DFT results

## Ba4Sr5Ca3 (P-1)
r2SCAN results
mean Ba Bader volume: 52.0 Å^3
mean Sr Bader volume: 48.0 Å^3
mean Ca Bader volume: 74.1 Å^3

## Pd2Sc (Pnma)
r2SCAN results
mean Sc Bader volume: 10.1 Å^3
mean Pd Bader volume: 19.5 Å^3

## Ca2BiScO6 (P21/c)
r2SCAN results
mean Ca Bader volume: 11.8 Å^3
mean Bi Bader volume: 12.2 Å^3
mean Sc Bader volume: 8.3 Å^3
mean O Bader volume: 14.1 Å^3

## CaGaSr (Pnma)
r2SCAN results
mean Sr Bader volume: 24.6 Å^3
mean Ca Bader volume: 18.2 Å^3
mean Ga Bader volume: 56.6 Å^3

## HfIn2O5 (Pnma)
r2SCAN results
mean In Bader volume: 12.6 Å^3
mean Hf Bader volume: 10.0 Å^3
mean O Bader volume: 13.4 Å^3

## BiHoNa2S4 (P2/m)
r2SCAN results
mean Na Bader volume: 9.5 Å^3
mean Ho Bader volume: 15.3 Å^3
mean Bi Bader volume: 21.3 Å^3
mean S Bader volume: 32.4 Å^3

## AlNSc3 (Cmmm)
r2SCAN results
mean Sc Bader volume: 12.7 Å^3
mean Al Bader volume: 33.9 Å^3
mean N Bader volume: 14.4 Å^3

## AgGaMg (Pmma)
r2SCAN results
mean Mg Bader volume: 6.6 Å^3
mean Ag Bader volume: 25.0 Å^3
mean Ga Bader volume: 22.7 Å^3

## CaCuSTe2Y (Cmcm)
r2SCAN results
mean Ca Bader volume: 14.9 Å^3
mean Y Bader volume: 15.2 Å^3
mean Cu Bader volume: 14.9 Å^3
mean Te Bader volume: 39.6 Å^3
mean S Bader volume: 27.2 Å^3

## Ac2CoNiO6 (R-3)
r2SCAN+U results
mean Ni Bader volume: 7.7 Å^3
mean Co Bader volume: 6.7 Å^3
mean Ac Bader volume: 19.3 Å^3
mean O Bader volume: 11.1 Å^3

## BaRhPdSn2 (P4/nmm)
r2SCAN results
mean Ba Bader volume: 25.7 Å^3
mean Rh Bader volume: 22.7 Å^3
mean Pd Bader volume: 24.3 Å^3
mean Sn Bader volume: 23.4 Å^3

## Br6PbPuTl (P-31c)
r2SCAN+U results
mean Tl Bader volume: 34.9 Å^3
mean Pb Bader volume: 25.7 Å^3
mean Pu Bader volume: 21.7 Å^3
mean Br Bader volume: 43.3 Å^3

## GeHfMoO6 (P42nm)
r2SCAN+U results
mean Hf Bader volume: 9.8 Å^3
mean Ge Bader volume: 6.2 Å^3
mean Mo Bader volume: 10.6 Å^3
mean O Bader volume: 12.2 Å^3

## Rh (P63/mmc)
r2SCAN results
mean Rh Bader volume: 13.7 Å^3

## Tb2Ti2O5S2 (I4/mmm)
r2SCAN results
mean Tb Bader volume: 13.9 Å^3
mean Ti Bader volume: 7.3 Å^3
mean O Bader volume: 14.4 Å^3
mean S Bader volume: 23.3 Å^3

## Ca8Rh2Sr (C2/m)
r2SCAN results
mean Sr Bader volume: 51.4 Å^3
mean Ca Bader volume: 28.4 Å^3
mean Rh Bader volume: 62.4 Å^3